Calculated properties

gaseous CoCp(CO), name: carbonyl(cyclopentadienyl)cobalt / binary-encounter-Bethe (BEB) theory on Hartree-Fock orbitals with an ωB97M-V threshold (remark: not checked against measurements; Hartree-Fock's electronic state may differ from DFT's) / total electron-impact ionization cross section at 50 eV 14.0 Å² / total electron-impact ionization cross section at 70 eV 15.3 Å² / total electron-impact ionization cross section at 100 eV 15.3 Å² / total electron-impact ionization cross section at 200 eV 12.9 Å² / total electron-impact ionization cross section at 500 eV 7.97 Å² / total electron-impact ionization cross section at 1000 eV 4.97 Å²
gaseous Fe(C6H6), name: (benzene)iron / binary-encounter-Bethe (BEB) theory on Hartree-Fock orbitals with an ωB97M-V threshold (remark: not checked against measurements; Hartree-Fock's electronic state may differ from DFT's; spin-contaminated) / total electron-impact ionization cross section at 50 eV 16.3 Å² / total electron-impact ionization cross section at 70 eV 17.2 Å² / total electron-impact ionization cross section at 100 eV 16.8 Å² / total electron-impact ionization cross section at 200 eV 13.6 Å² / total electron-impact ionization cross section at 500 eV 8.17 Å² / total electron-impact ionization cross section at 1000 eV 5.03 Å²
gaseous Mg(OAc), name: (acetato)magnesium / binary-encounter-Bethe (BEB) theory on Hartree-Fock orbitals with an ωB97M-V threshold (remark: not checked against measurements) / total electron-impact ionization cross section at 50 eV 8.92 Å² / total electron-impact ionization cross section at 70 eV 9.44 Å² / total electron-impact ionization cross section at 100 eV 9.24 Å² / total electron-impact ionization cross section at 200 eV 7.48 Å² / total electron-impact ionization cross section at 500 eV 4.48 Å² / total electron-impact ionization cross section at 1000 eV 2.74 Å²
gaseous Ga(EtCp)Me2, name: (ethylcyclopentadienyl)dimethylgallium / binary-encounter-Bethe (BEB) theory on Hartree-Fock orbitals with an ωB97M-V threshold (remark: not checked against measurements) / total electron-impact ionization cross section at 50 eV 23.6 Å² / total electron-impact ionization cross section at 70 eV 25.0 Å² / total electron-impact ionization cross section at 100 eV 24.3 Å² / total electron-impact ionization cross section at 200 eV 19.3 Å² / total electron-impact ionization cross section at 500 eV 11.5 Å² / total electron-impact ionization cross section at 1000 eV 7.02 Å²